Cu(111) with an adlayer of H atoms (periodic surface cell of 0.9 square nanometres) was studied in rev-vdW-DF2, where its work function for an areal density of 8.9 adsorbates per nm² equals 5.06 eV, its adsorbate Bader charge, averaged over the adlayer, at 8.9 adsorbates/nm² equals -0.26 e, its work function for an areal density of 11.1 adsorbates per nm² equals 5.08 eV, its adsorbate Bader charge, averaged over the adlayer, at 11.1 adsorbates/nm² equals -0.26 e, its work function for an areal density of 13.3 adsorbates per nm² equals 5.10 eV and its adsorbate Bader charge, averaged over the adlayer, at 13.3 adsorbates/nm² equals -0.26 e.

Within a collision-limit estimate on ωB97M(2)//PBE0-D3(BJ), the gas-phase reaction BBr3 → BBr2 + Br (remark: not checked against measurements) is found to have an upper limit of log10 k∞ (k∞ in s⁻¹) at 200 °C of -28.6, an upper limit of log10 k∞ (k∞ in s⁻¹) at 300 °C of -20.6 and an upper limit of log10 k∞ (k∞ in s⁻¹) at 400 °C of -15.0.

the gas-phase dissociative ionization e⁻ + WCl5(OiPr) → WCl5⁺ + OiPr + 2 e⁻ was studied in r2SCAN-D4//ωB97X-D3(BJ) (remark: not checked against measurements), where its thermochemical threshold at 0 K equals 11.42 eV.

Within GGA-PBEsol, scandium-doped wurtzite GaN (25% of cation sites) ((0001) epitaxial film, -1% biaxial strain, alloy modeled by one Ga36Sc12N48 SQS, polarization reversal of 48 formula units along the lowest path found without constraints) (remark: not checked against measurements) is found to have a ΔEsw (switching barrier) of 94.7 meV per formula unit.

Within optB88-vdW//rev-vdW-DF2, H atom transfer from adsorbed SiH3Cl to the Si-terminated NbSi2(10-12) surface, leaving SiH2Cl* (remark: the same calculation in rev-vdW-DF2 missed its lab check) is found to have a transition-state energy relative to the adsorbed reactant of 0.03 eV and an apparent activation energy relative to the gas-phase reactant of -0.81 eV.

A vacant O site next to a H interstitial defect in HZO (HfZrO4) [#7] (polar orthorhombic phase, Hf and Zr in alternate (001) planes, charge +1, at a 3-fold site of O, C1 symmetry, atom: the defect's H, with 2 Hf, 1 Zr and 2 O as neighbours) was studied in r²SCAN (remark: the H fills the vacancy; the structure may be metastable in r2SCAN), where its highest single-atom vibrational wavenumber with all other atoms frozen equals 1281 1/cm, its middle principal Einstein frequency of the atom with the rest of the lattice held fixed equals 945 1/cm and its ν̃_E (softest axis, all other atoms fixed) equals 778 1/cm.

the gas-phase ion-pair formation e⁻ + CF3CH=CF2 → CF3CCF2⁺ (rearranged) + H⁻ + e⁻ (parent molecule: 1,1,3,3,3-pentafluoropropene) was studied in CCSD(T)//ωB97X-D3(BJ) (remark: not checked against measurements), where its thermochemical threshold at 0 K equals 12.21 eV.

Within HSE06, a substitutional P impurity at the As site in monoclinic arsenic triselenide (occupying 4e with 3 Se neighbours at an average 2.42 Å) is found to have a shortest P–Se separation, defect charge 0 of 2.28 Å and a displacement of P from the lattice site in charge state 0 of 0.12 Å.

Within HSE06, a substitutional vanadium atom in c-silicon (remark: not converged with the cell's size; this method missed its lab check on levels) is found to have a ZPL of the conduction-band-to-defect transition (initial charge state 0) of 0.71 eV, a Franck–Condon relaxation energy on electron trapping by the 0 charge state of 0.18 eV, an average phonon energy ⟨ħω⟩ for electron trapping at a defect of charge 0 of 36 meV, a lower-bound estimate of the Huang–Rhys parameter S for electron trapping in charge state 0 of 5.1, a classical electron capture barrier ΔEb (initial charge 0) of 0.39 eV and a PL band maximum ħω_max for radiative capture of a CBM electron in charge state 0 of 0.53 eV.

the ReF + F⁺ + 2e⁻ channel in the electron ionization of gas-phase ReF2 was studied in CCSD(T)//ωB97X-D3(BJ) (remark: not checked against measurements; a ground state's spin is unsure), where its thermochemical threshold at 0 K equals 22.66 eV.

ZrCl4 on α-cristobalite SiO2(101) with 4.9 single silanols per nm² (associative (non-dissociative) adsorption at 0.61 nm⁻²) was studied in rev-vdW-DF2//r2SCAN+rVV10 (remark: the same calculation in r2SCAN+rVV10 missed its lab check), where its energy of adsorption, negative when adsorption is favorable equals -0.83 eV.

one adsorbed W atom on an Au(111) substrate was studied in transition-state theory on PBEsol with r2SCAN+rVV10's prefactor (remark: the same calculation in r2SCAN+rVV10 missed its lab check on barriers; the adatom is metastable, as it's lower once it enters or rearranges the surface; the prefactor is assumed, and may be tenfold off), where its surface exchange rate per path for the adatom at 25 °C equals 6.3e+07 s⁻¹, its surface exchange rate per path for the adatom at 100 °C equals 5e+08 s⁻¹, its surface exchange rate per path for the adatom at 250 °C equals 5.2e+09 s⁻¹ and its surface exchange rate per path for the adatom at 400 °C equals 1.9e+10 s⁻¹.

lutetium-doped wurtzite GaN (16.7% of cation sites) (0 GPa, Ga40Lu8N48 quasirandom supercell, single configuration, one polar domain) was studied in r²SCAN (remark: not checked against measurements), where its piezoelectric constant e33 equals 1.19 C/m2, its piezoelectric constant e31 equals -0.48 C/m2, its piezoelectric constant e15 equals -0.28 C/m2 and its e31,f equals -0.94 C/m2.

Calcium-on-aluminum-site plus aluminum monovacancy pair in Al4Ca intermetallic [#139] was studied in r²SCAN (remark: not checked against measurements), where its migration volume in the basal plane equals 13.8 Å3, its in-plane attempt frequency ν* (Vineyard), basal plane equals 0.79 THz and its magnitude of the imaginary frequency at the saddle point for basal-plane migration equals 1.9 THz.

The reaction Si-O + HCl → Si-Cl + H-O of one molecule with one Si-O bond in porous OSG low-k dielectric (SiCOH) with Si:CH3 = 3:2 (represented by Si27C18O45H54) (for one representative 1.62 Å Si–O bond, attacked Si coordinated by 3 O and 1 C, leaving O by 2 Si, Si–O–Si angle 150°) was studied in r2SCAN+rVV10 (remark: barely checked against measurements; the glass is a bond-switching model; probably about 0.2 eV too low, to judge by coupled cluster on molecules), where its saddle-point energy (isolated molecule + pristine glass taken as zero) equals 1.12 eV and its transition-state energy above the molecule's lowest state beside the bond equals 1.54 eV.

Within binary-encounter-Bethe (BEB) theory on Hartree-Fock orbitals with an ωB97M-V threshold, gaseous TaCl3Br (name: bromotrichlorotantalum) (remark: not checked against measurements; Hartree-Fock's electronic state may differ from DFT's) is found to have a total ionization cross section at an incident electron energy of 8 eV of 0.0367 Å², a total ionization cross section at an incident electron energy of 10 eV of 0.259 Å², a total ionization cross section at an incident electron energy of 12 eV of 0.460 Å², a total ionization cross section at an incident electron energy of 15 eV of 1.94 Å², a total ionization cross section at an incident electron energy of 20 eV of 6.25 Å² and a total ionization cross section at an incident electron energy of 30 eV of 11.6 Å².

SiH3Cl on Ni-terminated δ-Ni2Si(100), axes b < a < c was studied in optB88-vdW//rev-vdW-DF2 (remark: the same calculation in rev-vdW-DF2 missed its lab check on binding energies), where its harmonic Gibbs free energy of adsorption at 10 Pa and 200 °C equals -0.47 eV, its harmonic Gibbs free energy of adsorption at 10 Pa and 300 °C equals -0.21 eV and its harmonic Gibbs free energy of adsorption at 10 Pa and 400 °C equals 0.04 eV.

Within ωB97M-V/SMD//B3LYP-D4, the aqueous cleavage of the Si-N bond of Si(NH2)2F-NH2 (a cluster model of silicon nitride) by acid hydrolysis with H3O⁺ (3 further explicit waters, etchant at 1 mol/L, associative path) (remark: this method missed its lab check) is found to have a free energy of intermediate 5 (adduct) at 25 °C with respect to the separated reactants of -49.4 kJ/mol, a G(TS5) − G(separated reactants) at 25 °C for the step with 3 H transfers of -37.2 kJ/mol, a G(Int6, adduct) − G(separated reactants) at 25 °C of -124.0 kJ/mol, a Gibbs free energy of TS6 (Si-N bond cleavage) relative to the separated reactants at 25 °C of -87.6 kJ/mol and a G_rel of the product complex (25 °C, reference: infinitely separated reactants) of -123.0 kJ/mol.

Within transition-state theory on CCSD(T)//PBE0-D3(BJ) with Lindemann falloff, the gas-phase reaction Al(CH2CHCH2)(CH3)2 → AlH(CH3)2 + CH2CCH2 (remark: the same calculation in ωB97M-V missed its lab check on main-group rates; a bond opens before this saddle, over an unknown barrier) is found to have a lg(k_upper / s⁻¹) at 300 °C, 100 Pa of N2 of -4.1.

Within r2SCAN+rVV10//rev-vdW-DF2, the surface reaction HI_ads + Br_ads → HBr_ads + I_ads on Mo(110) (remark: not checked against measurements) is found to have an energy change of the surface reaction, each species adsorbed on its own of 0.12 eV.

The reaction O-H* + HfCp2Me2 → O-Hf(C5H5)Me2* + CpH (HfCp2Me2 = bis(cyclopentadienyl)dimethylhafnium) at a full inhibitor layer of acetic acid (bound by AcOH + OH* → C2H3O2* + H2O; 6.7 per nm²), less one molecule per cell, on amorphous HfO2 with 6.7 OH/nm² (A = 1.19 nm², P = 10 Pa) was studied in transition-state theory on r2SCAN+rVV10 (remark: not checked against measurements; a surface atom is drawn up, over an unknown barrier; from a constrained structure, not a true saddle; one patch of a glass that a learned potential made; with estimated vibrations), where its base-10 logarithm of the Arrhenius A factor for reaction from the adsorbed precursor state in s⁻¹ at 250 °C equals 11.3 and its log10 of the surface reaction rate constant relative to the adsorbed state, k in s⁻¹, T = 250 °C equals -12.3.

Within RPBE//rev-vdW-DF2, an adlayer of Me-amd on Si-terminated CoSi2(111) (1.49 nm² cell, Me-amd: N,N'-dimethylacetamidinate) (remark: not checked against measurements; the surface itself rearranges; the thin slab's top layer has slid) is found to have a mean formation energy per adsorbate at 4.0 per nm², referenced to CH4(g), NH3(g) and H2(g) of 6.27 eV.

Within B3LYP-D4/C-PCM with no outer waters, [VOCl2(OH)2]2− in water (trigonal bipyramidal, doublet) is found to have a shortest bond distance d(V–Cl) of 2.461 Å, a longest V–Cl bond of 2.466 Å, a V–O(oxo) bond distance of 1.621 Å and a V–OOH distance of 1.903 Å.

Within rev-vdW-DF2//r2SCAN+rVV10, the reaction SiMe3(OMe) → C4H11OSi* + H* (by C-H scission, on the surface's metal atoms; SiMe3(OMe) = methoxytrimethylsilane) on bare TiN(100) (1.16 nm² cell) (remark: not checked against measurements) is found to have an energy of the adsorbed products relative to the separated reactants of -0.32 eV.